compound & space group & theory & remark & energy of formation [eV/atom] \\
\hline
Ca2Ga2S5 & P-3m1 & PET-OMAD-S+D3(BJ) (machine-learned potential) & - & -1.43 \\
Cd2AsAt & I-42d & rev-vdW-DF2 & doubtful: it includes the strain energy of another functional's geometry & -0.26 \\